Calculations on substitutional defect Pd_Se in an unsupported 2H-MoSe2 sheet one monolayer thick with r²SCAN+rVV10 (remark: such values missed their lab check) yield a transition level above valence band (0/-1) of 1.61 eV, a transition level below conduction band (0/-1) of -0.04 eV and a transition level relative to the vacuum level (0/-1) of -3.97 eV.